r²SCAN run on tetragonal Fe2B [I4/mcm] finished: total magnetic moment per atom = 1.55 μB per atom [measured: saturation moment per atom 1.27 μB (CuAl2 type)]
HSE06 run on BaGa2Se4 [Cccm] finished: theoretical lowest direct bandgap = 2.92 eV
r²SCAN run on Mn5Ni [Amm2] finished: density ρ = 6.88 g/cm³, decomposition energy (negative if stable) = 25 meV atom⁻¹, crystal binding energy relative to isolated atoms = 3.54 eV/atom, DOS at the Fermi level = 0.46 per eV per atom
r²SCAN run on NdAlO3 [R-3c] (remark: 4f levels left out) finished: theoretical band gap Eg = 4.77 eV
r²SCAN run on Ti5Ir3 [P4/mmm], (110) surface finished: work function Φ = 4.16 eV
r2SCAN+rVV10 run on CsBiSiS4 [P21/c], (10-2) surface finished: surface energy per unit area = 0.26 J m⁻²
the study of a defect (r2SCAN+rVV10, against HSE06's band edges) run on SiSeS [P21/c], interstitial scandium atom finished: energy of formation of the defect with the Fermi energy at the gap centre, in the growth limit that favours it = 3.01 eV, interstitial E_f at EF = Eg/2 (elemental chemical potential) = -0.83 eV
r²SCAN run on L11 NiCu, (01-12) surface finished: work function Φ = 4.87 eV